Calculated properties

Within r2SCAN, Ga4Au3NiLa2 (P-4m2) is found to have an ε_2 at 0.5 eV excluding the intraband (Drude) term of 91, an ε_2 at 0.75 eV excluding the intraband (Drude) term of 43, an ε_2 at 1 eV excluding the intraband (Drude) term of 31, an ε_2 at 1.25 eV excluding the intraband (Drude) term of 21, an ε_2 at 1.5 eV excluding the intraband (Drude) term of 19 and an ε_2 at 2 eV excluding the intraband (Drude) term of 18.
Ta2C (Pnnm) was studied in r2SCAN, where its ε_2 at 3 eV excluding the intraband (Drude) term equals 16 and its ε_2 at 5 eV excluding the intraband (Drude) term equals 12.
GaZn6Ca12 (Im-3) was studied in r2SCAN, where its ε_2 at 3 eV excluding the intraband (Drude) term equals 4.5 and its ε_2 at 5 eV excluding the intraband (Drude) term equals 3.0.
Within r2SCAN, ZrNbSnC (P-3m1) is found to have an ε_2 at 0.5 eV excluding the intraband (Drude) term of 49, an ε_2 at 0.75 eV excluding the intraband (Drude) term of 42, an ε_2 at 1 eV excluding the intraband (Drude) term of 32, an ε_2 at 1.25 eV excluding the intraband (Drude) term of 23, an ε_2 at 1.5 eV excluding the intraband (Drude) term of 22 and an ε_2 at 2 eV excluding the intraband (Drude) term of 16.
Within r2SCAN, In4AgIr (I4/mcm) is found to have an ε_2 at 0.5 eV excluding the intraband (Drude) term of 103, an ε_2 at 0.75 eV excluding the intraband (Drude) term of 58, an ε_2 at 1 eV excluding the intraband (Drude) term of 39, an ε_2 at 1.25 eV excluding the intraband (Drude) term of 27, an ε_2 at 1.5 eV excluding the intraband (Drude) term of 18 and an ε_2 at 2 eV excluding the intraband (Drude) term of 12.
RhMg3Y (P21/m) was studied in r2SCAN, where its ε_2 at 3 eV excluding the intraband (Drude) term equals 9.5 and its ε_2 at 5 eV excluding the intraband (Drude) term equals 3.9.
AlNi6Ge (P4/mmm) was studied in r2SCAN, where its ε_2 at 0.5 eV excluding the intraband (Drude) term equals 35, its ε_2 at 0.75 eV excluding the intraband (Drude) term equals 57, its ε_2 at 1 eV excluding the intraband (Drude) term equals 75, its ε_2 at 1.25 eV excluding the intraband (Drude) term equals 67, its ε_2 at 1.5 eV excluding the intraband (Drude) term equals 49 and its ε_2 at 2 eV excluding the intraband (Drude) term equals 26.
Within r2SCAN, Os4Lu3Si13 (Pm-3n) is found to have an ε_2 at 3 eV excluding the intraband (Drude) term of 16 and an ε_2 at 5 eV excluding the intraband (Drude) term of 17.
Ni3MgSi2 (P6/mmm) was studied in r2SCAN, where its ε_2 at 0.5 eV excluding the intraband (Drude) term equals 35, its ε_2 at 0.75 eV excluding the intraband (Drude) term equals 18, its ε_2 at 1 eV excluding the intraband (Drude) term equals 21, its ε_2 at 1.25 eV excluding the intraband (Drude) term equals 25, its ε_2 at 1.5 eV excluding the intraband (Drude) term equals 20 and its ε_2 at 2 eV excluding the intraband (Drude) term equals 21.
ZnY3C (Pm-3m) was studied in r2SCAN, where its ε_2 at 0.5 eV excluding the intraband (Drude) term equals 35, its ε_2 at 0.75 eV excluding the intraband (Drude) term equals 18, its ε_2 at 1 eV excluding the intraband (Drude) term equals 14, its ε_2 at 1.25 eV excluding the intraband (Drude) term equals 12, its ε_2 at 1.5 eV excluding the intraband (Drude) term equals 12 and its ε_2 at 2 eV excluding the intraband (Drude) term equals 12.
SnAg2LaSe4 (P2/m) was studied in r²SCAN+rVV10, where its ε_2 at 3 eV excluding the intraband (Drude) term equals 11 and its ε_2 at 5 eV excluding the intraband (Drude) term equals 10.
Within r²SCAN+rVV10, Bi4SnLa5 (I4/m) is found to have an ε_2 at 3 eV excluding the intraband (Drude) term of 11 and an ε_2 at 5 eV excluding the intraband (Drude) term of 9.8.
Within r2SCAN, Sr2NiPd3As4 (P-4m2) is found to have an ε_2 at 3 eV excluding the intraband (Drude) term of 5.8 and an ε_2 at 5 eV excluding the intraband (Drude) term of 7.4.
BaMg9Al3 (C2/m) was studied in r2SCAN, where its ε_2 at 0.5 eV excluding the intraband (Drude) term equals 107, its ε_2 at 0.75 eV excluding the intraband (Drude) term equals 88, its ε_2 at 1 eV excluding the intraband (Drude) term equals 65, its ε_2 at 1.25 eV excluding the intraband (Drude) term equals 51, its ε_2 at 1.5 eV excluding the intraband (Drude) term equals 42 and its ε_2 at 2 eV excluding the intraband (Drude) term equals 21.
Ni8Zr3Mg (R3m) was studied in r2SCAN, where its ε_2 at 3 eV excluding the intraband (Drude) term equals 16 and its ε_2 at 5 eV excluding the intraband (Drude) term equals 8.5.
Ga3NiCa3Ge2 (P-62m) was studied in r2SCAN, where its ε_2 at 3 eV excluding the intraband (Drude) term equals 14 and its ε_2 at 5 eV excluding the intraband (Drude) term equals 6.0.